{"compound": "a free-standing (111) film of 5 cation layers cut from non-polar orthorhombic (Pbcn) Hf0.5Zr0.5O2", "system": "indexed on a 4.9 × 5.7 × 5.2 Å cell, Hf and Zr in alternate planes, bare", "method": "r2SCAN+rVV10", "remark": "not checked against measurements; it may have no barrier to the lower form; only metastable; the k-mesh can miss a band edge", "ionisation energy (face with the higher vacuum level) [eV]": 7.03, "ionisation energy (face with the lower vacuum level) [eV]": 6.88, "electron affinity (face with the higher vacuum level) [eV]": 2.78, "electron affinity (face with the lower vacuum level) [eV]": 2.62, "calculated band gap (counting any surface states) [eV]": 4.2}
{"compound": "unsupported (100) nanosheet comprising 4 cationic layers of orthorhombic Pca21-HfO2", "system": "polar axis c, with 2 H2O taken up on each face per 25 Å² cell", "method": "HSE06 on r2SCAN+rVV10 geometries", "remark": "this method missed its lab check; sensitive to the arrangement of H; the k-mesh can miss a band edge", "ionisation energy (from the bulk band edge, mean of both faces) [eV]": 6.62}
{"compound": "a free-standing (110) film of 8 cation layers cut from monoclinic (P21/c) ZrO2", "system": "with 3 × (O replaced by 2 F) on each face per 39 Å² cell", "method": "one-shot HSE06 on r2SCAN+rVV10 orbitals and geometries", "remark": "this method missed its lab check; the k-mesh can miss a band edge", "ionisation energy (from the bulk band edge, mean of both faces) [eV]": 10.45}